Simulation summary

crystal  system  method  remark  Arrhenius parameter Ea for the rate constant from the adsorbed state at 250 °C [eV]  log10 of the rate constant from the adsorbed state in s⁻¹ at 250 °C
amorphous SiO2 with 4.1 OH/nm²  reaction OH* + imidazole → N2C3H3* + H2O, 1.45 nm² supercell, gas pressure 10 Pa  transition-state theory on rev-vdW-DF2//r2SCAN+rVV10  this method missed its lab check on sticking probabilities; one patch of a glass that a learned potential made; the adsorbed and transition states count from slightly different forms of the surface; the reference surface relaxed to a lower form; the slab has a lower form  1.95  -7.4